rigid-ion Morse (force field) run on orthorhombic calcium titanium trioxide (Pnma), uniaxial [001] strain of +1% finished: energy difference ΔE with respect to the unstrained lattice = 0.877 meV atom⁻¹, longitudinal stress in uniaxial tension (+) or compression (−) = 2.523 GPa
PET-OMat-S (machine-learned potential) run on ThGa (Pm-3m) finished: formation energy per atom = -0.36 eV atom⁻¹